| compound | case | functional | remark | result |
|---|---|---|---|---|
| H/Si(100)-(2×1) with one H at each end of every dimer | reaction Si-H* + SiH4 → Si-SiH3* + H2 (ligand exchange on a hydrogen-ended surface), slab area 1.18 nm² per cell | transition-state theory on rev-vdW-DF2//r2SCAN+rVV10 | not checked against measurements | log_10 k(300 °C) for barrier crossing by the adsorbed reactant (k in s⁻¹) -8.7; log_10 k(400 °C) for barrier crossing by the adsorbed reactant (k in s⁻¹) -5.7 |
| amorphous SiO2 surface with an OH density of 4.1 nm⁻² | reaction O-SiH2(NHtBu)* + H2O → O-SiH2(OH)* + tBuNH2 (co-reactant's ligand exchange; following O-H* + SiH2(NHtBu)2 → O-SiH2(NHtBu)* + tBuNH2; the grafted Si is bonded to one O of the surface), periodic surface cell, 1.45 nm² | transition-state theory on ωB97M-V//r2SCAN+rVV10 | r2SCAN+rVV10 missed its lab check on barriers; a higher saddle may lie on the way; one patch of a glass that a learned potential made | base-10 logarithm of the rate constant (s⁻¹) at 300 °C, with the adsorbed state as the initial state 11.3; base-10 logarithm of the rate constant (s⁻¹) at 400 °C, with the adsorbed state as the initial state 11.6 |
| otherwise clean Si(001)-2×1 | reaction CH3* + H* → CH4(g) (recombinative desorption) at the two atoms of one dimer (Ge-CH3 and Ge-H), 2.36 nm² cell | transition-state theory on r2SCAN+rVV10 | this method missed its lab check on barriers; a higher saddle may lie on the way; other bonds change too; the surface rearranged as it relaxed | log₁₀ of the first-order rate constant for barrier crossing at 400 °C, in s⁻¹ -2.7; log₁₀ of the first-order rate constant for barrier crossing at 600 °C, in s⁻¹ 1.1; log₁₀ of the first-order rate constant for barrier crossing at 800 °C, in s⁻¹ 3.5; log₁₀ of the first-order rate constant for barrier crossing at 1000 °C, in s⁻¹ 5.1 |
| H-terminated Ge(110) | reaction H* + H* → H2(g) (recombinative desorption) at two top atoms that surface each other across a trough (Ge-H and Ge-H), periodic surface cell, 1.36 nm² | transition-state theory on RPBE//r2SCAN+rVV10 | r2SCAN+rVV10 missed its lab check on barriers | log₁₀ of the first-order rate constant for barrier crossing at 300 °C, in s⁻¹ 1.5; log₁₀ of the first-order rate constant for barrier crossing at 400 °C, in s⁻¹ 3.5; log₁₀ of the first-order rate constant for barrier crossing at 500 °C, in s⁻¹ 5.0 |